Calculated properties

Cu2CdSiS2Te2 in C2 was studied in BEEF-vdW, where its theoretical band gap equals 0.55 eV.
Within DFT (r2SCAN), Sr2Ag2MgO2Se2 in I4/mmm is found to have a theoretical band gap of 1.42 eV.
Ga4C3 in R-3m (biaxially strained by +0.8% in the (0001) plane) was studied in GW (G0W0 from r²SCAN), where its theoretical band gap equals 1.04 eV.
Within LDA+SOC, LaMgAg in I4/mmm is found to have a theoretical band gap of 0.00 eV.
CuGa7 in Fm-3m was studied in hybrid DFT (HSE06), where its theoretical band gap equals 0.00 eV.
Within DFT-PBEsol, ZrAuIn in F-43m is found to have a theoretical band gap of 0.47 eV.
AlSiCN in P3m1 (biaxially strained by +3% in the (11-20) plane) was studied in hybrid DFT (HSE06), where its theoretical band gap equals 4.03 eV.
InAl4P5 in Imm2 ([100], [001] shear strain component = +2.25%) was studied in rev-vdW-DF2, where its theoretical band gap equals 1.45 eV.